Relaxed structures from a DFT study of ZrCl4 adsorbed on bare α-Al2O3(1-102)

They can include metastable forms and reference structures, such as a clean host or a free molecule. Learned potentials proposed many of the starting structures, and made any amorphous part.

A slab (Al60Cl4O90Zr), relaxed in r2SCAN+rVV10 with the first 50 atoms held:
155
Lattice="10.7983 0 0 0.6738 11.2722 0 0 0 30" pbc="T T F"
O 1.942 0.214 5
O 6.597 0.615 5
O 8.556 2.468 5
O 2.412 2.869 5
O 4.371 4.723 5
O 9.026 5.123 5
O 10.985 6.977 5
O 4.841 7.378 5
O 6.8 9.231 5
O 0.657 9.632 5
Al 8.32 0.701 5.405
Al 1.066 1.7 5.405
Al 4.136 2.955 5.405
Al 7.68 3.955 5.405
Al 10.749 5.21 5.405
Al 3.495 6.209 5.405
Al 6.565 7.464 5.405
Al 10.109 8.464 5.405
Al 2.38 9.719 5.405
Al 5.924 10.718 5.405
O 10.227 0.906 5.92
O 4.373 1.151 5.92
O 6.042 3.16 5.92
O 10.987 3.405 5.92
O 1.858 5.415 5.92
O 6.802 5.66 5.92
O 8.472 7.669 5.92
O 2.618 7.914 5.92
O 4.287 9.924 5.92
O 9.231 10.169 5.92
Al 2.884 0.315 6.686
Al 6.163 1.457 6.686
Al 9.498 2.569 6.686
Al 1.978 3.712 6.686
Al 5.314 4.824 6.686
Al 8.592 5.966 6.686
Al 1.129 7.078 6.686
Al 4.408 8.221 6.686
Al 7.743 9.333 6.686
Al 11.021 10.475 6.686
O 7.975 1.323 7.135
O 1.775 1.754 7.135
O 3.791 3.577 7.135
O 8.389 4.008 7.135
O 10.404 5.831 7.135
O 4.204 6.263 7.135
O 6.22 8.086 7.135
O 10.818 8.517 7.135
O 2.035 10.34 7.135
O 6.633 10.772 7.135
O 5.483 1.723 8.409
O 10.098 2.15 8.409
O 1.306 3.983 8.412
O 5.908 4.407 8.408
O 7.916 6.238 8.409
O 1.723 6.666 8.416
O 3.73 8.486 8.412
O 8.34 8.915 8.412
O 10.351 10.739 8.411
O 4.147 11.166 8.412
Al 8.596 0.92 8.8
Al 1.108 2.054 8.805
Al 4.406 3.181 8.804
Al 7.716 4.307 8.802
Al 11.027 5.446 8.805
Al 3.531 6.567 8.806
Al 6.833 7.69 8.804
Al 10.153 8.818 8.802
Al 2.656 9.939 8.802
Al 5.957 11.067 8.802
O 7.095 0.092 9.49
O 1.232 0.344 9.515
O 2.911 2.342 9.504
O 7.85 2.596 9.488
O 9.528 4.609 9.485
O 3.661 4.856 9.497
O 5.339 6.86 9.501
O 10.282 7.118 9.511
O 1.16 9.119 9.521
O 6.088 9.361 9.497
Al 3.033 0.636 10.202
Al 6.349 1.768 10.177
Al 9.659 2.905 10.174
Al 2.167 4.029 10.191
Al 5.467 5.154 10.189
Al 8.777 6.28 10.185
Al 1.29 7.409 10.225
Al 4.598 8.526 10.209
Al 7.897 9.656 10.184
Al 11.218 10.782 10.212
O 4.842 0.539 10.577
O 9.46 0.961 10.572
O 0.669 2.804 10.572
O 5.272 3.223 10.573
O 7.277 5.051 10.569
O 1.087 5.487 10.587
O 3.097 7.313 10.597
O 7.699 7.736 10.584
O 9.716 9.562 10.574
O 3.506 9.982 10.577
O 6.967 1.365 11.837
O 8.982 3.199 11.833
O 9.397 5.878 11.841
O 7.241 9.954 11.85
O 2.333 0.898 11.894
O 2.784 3.606 11.855
O 4.804 5.446 11.858
O 0.644 7.723 11.92
O 5.191 8.156 11.887
O 1.014 10.367 11.95
Al 5.451 0.105 12.294
Al 8.765 1.252 12.271
Al 1.268 2.39 12.295
Al 4.602 3.501 12.298
Al 7.874 4.628 12.291
Al 0.404 5.74 12.312
Al 3.724 6.919 12.336
Al 6.987 8.009 12.307
Al 10.316 9.127 12.265
Al 2.848 10.211 12.294
O 10.57 1.571 13.002
O 4.609 10.584 13.04
O 4.731 1.792 13.054
O 6.39 3.793 13.059
O 0.539 4.035 13.074
O 2.213 6.026 13.055
O 7.154 6.3 13.055
O 8.873 8.318 13.084
O 2.957 8.564 13.133
O 9.597 10.773 13.057
Al 3.134 1 13.572
Al 6.622 1.986 13.573
Al 9.692 3.247 13.575
Al 2.446 4.237 13.596
Al 5.519 5.489 13.591
Al 9.028 6.495 13.571
Al 7.955 9.999 13.587
Al 1.374 7.619 13.736
Al 11.354 11.139 13.656
Al 4.872 8.78 13.779
O 8.348 2.066 13.946
O 6.394 0.216 13.966
O 2.21 2.452 13.985
O 4.169 4.315 13.985
O 8.801 4.721 13.969
O 10.737 6.549 13.97
O 4.66 6.969 13.994
O 6.64 8.822 13.969
O 2.399 11.078 14.114
O 0.618 9.253 14.24
Zr 1.951 9.821 15.774
Cl 10.226 0.338 15.866
Cl 4.45 9.701 15.915
Cl 2.058 7.349 15.974
Cl 1.879 10.082 18.127

A slab (Al60Cl4O90Zr), relaxed in r2SCAN+rVV10 with the first 50 atoms held:
155
Lattice="10.7983 0 0 0.6738 11.2722 0 0 0 30" pbc="T T F"
O 1.942 0.214 5
O 6.597 0.615 5
O 8.556 2.468 5
O 2.412 2.869 5
O 4.371 4.723 5
O 9.026 5.123 5
O 10.985 6.977 5
O 4.841 7.378 5
O 6.8 9.231 5
O 0.657 9.632 5
Al 8.32 0.701 5.405
Al 1.066 1.7 5.405
Al 4.136 2.955 5.405
Al 7.68 3.955 5.405
Al 10.749 5.21 5.405
Al 3.495 6.209 5.405
Al 6.565 7.464 5.405
Al 10.109 8.464 5.405
Al 2.38 9.719 5.405
Al 5.924 10.718 5.405
O 10.227 0.906 5.92
O 4.373 1.151 5.92
O 6.042 3.16 5.92
O 10.987 3.405 5.92
O 1.858 5.415 5.92
O 6.802 5.66 5.92
O 8.472 7.669 5.92
O 2.618 7.914 5.92
O 4.287 9.924 5.92
O 9.231 10.169 5.92
Al 2.884 0.315 6.686
Al 6.163 1.457 6.686
Al 9.498 2.569 6.686
Al 1.978 3.712 6.686
Al 5.314 4.824 6.686
Al 8.592 5.966 6.686
Al 1.129 7.078 6.686
Al 4.408 8.221 6.686
Al 7.743 9.333 6.686
Al 11.021 10.475 6.686
O 7.975 1.323 7.135
O 1.775 1.754 7.135
O 3.791 3.577 7.135
O 8.389 4.008 7.135
O 10.404 5.831 7.135
O 4.204 6.263 7.135
O 6.22 8.086 7.135
O 10.818 8.517 7.135
O 2.035 10.34 7.135
O 6.633 10.772 7.135
O 5.489 1.719 8.412
O 10.093 2.154 8.409
O 1.302 3.979 8.409
O 5.911 4.407 8.41
O 7.914 6.237 8.411
O 1.728 6.663 8.411
O 3.737 8.49 8.416
O 8.333 8.918 8.413
O 10.344 10.743 8.41
O 4.154 11.167 8.411
Al 8.593 0.927 8.805
Al 1.107 2.051 8.804
Al 4.409 3.176 8.802
Al 7.718 4.303 8.804
Al 11.022 5.436 8.803
Al 3.539 6.568 8.805
Al 6.836 7.697 8.802
Al 10.143 8.817 8.801
Al 2.66 9.945 8.806
Al 5.957 11.068 8.802
O 7.096 0.092 9.514
O 1.239 0.346 9.496
O 2.914 2.347 9.495
O 7.842 2.595 9.504
O 9.523 4.604 9.495
O 3.665 4.854 9.491
O 5.345 6.867 9.509
O 10.273 7.11 9.491
O 1.157 9.114 9.493
O 6.096 9.368 9.522
Al 3.035 0.646 10.208
Al 6.35 1.757 10.2
Al 9.661 2.897 10.186
Al 2.163 4.022 10.185
Al 5.468 5.15 10.182
Al 8.779 6.279 10.18
Al 1.289 7.406 10.183
Al 4.596 8.536 10.223
Al 7.893 9.664 10.213
Al 11.217 10.791 10.184
O 4.852 0.531 10.577
O 9.457 0.974 10.569
O 0.667 2.791 10.578
O 5.277 3.215 10.576
O 7.277 5.06 10.579
O 1.084 5.48 10.573
O 3.102 7.308 10.583
O 7.698 7.74 10.578
O 9.701 9.558 10.575
O 3.525 9.994 10.594
O 2.778 3.63 11.845
O 4.799 5.445 11.84
O 0.606 7.693 11.844
O 1.036 10.396 11.842
O 2.398 0.937 11.886
O 6.957 1.319 11.892
O 8.969 3.19 11.85
O 9.38 5.888 11.855
O 5.217 8.164 11.918
O 7.221 9.933 11.95
Al 5.407 0.106 12.294
Al 8.786 1.251 12.292
Al 1.278 2.359 12.313
Al 4.574 3.478 12.287
Al 7.884 4.645 12.295
Al 0.4 5.747 12.3
Al 3.688 6.875 12.306
Al 7.009 8.003 12.273
Al 10.329 9.139 12.275
Al 2.851 10.301 12.33
O 4.755 1.78 13.037
O 2.937 8.546 13.049
O 9.597 10.825 13.004
O 10.556 1.553 13.067
O 6.392 3.818 13.05
O 0.511 4.054 13.051
O 2.19 6.051 13.066
O 7.132 6.339 13.096
O 8.774 8.303 13.061
O 4.645 10.563 13.129
Al 6.601 2.042 13.569
Al 9.692 3.247 13.584
Al 2.424 4.254 13.578
Al 5.503 5.474 13.571
Al 9.041 6.503 13.6
Al 1.317 7.756 13.585
Al 0.671 11.015 13.58
Al 4.723 8.72 13.731
Al 8.117 9.977 13.656
Al 3.095 1.01 13.775
O 11.226 9.24 13.949
O 8.321 2.076 13.982
O 2.162 2.508 13.972
O 4.157 4.304 13.962
O 8.802 4.734 13.979
O 10.762 6.595 13.982
O 4.618 6.932 13.967
O 2.376 11.106 13.99
O 6.379 0.206 14.112
O 6.505 8.982 14.233
Zr 6.242 10.41 15.77
Cl 4.1 1.16 15.913
Cl 8.754 9.85 15.867
Cl 4.121 9.139 15.967
Cl 6.494 10.48 18.123
